Simulation summary

At the r²SCAN0 level, ordered Sn₀.₂₅Ge₀.₇₅O₂ (Immm, orthorhombic) shows a formation energy referenced to the P42/mnm phases of GeO₂ and SnO₂ of 45.87 meV atom⁻¹.